Q: What does CAM-B3LYP give for Rb$_{2}$AuCl [Cmcm, orthorhombic]?
A: The lowest Γ-point phonon frequency excluding acoustic modes (imaginary reported as negative) is 15.07 1/cm.

Task: estimate the r2SCAN result for In2O3 [Pbcn] (+3% biaxial strain in the (010) plane, other dimensions held).
Answer: lowest Γ-point phonon frequency excluding acoustic modes (imaginary reported as negative) 92.25 1/cm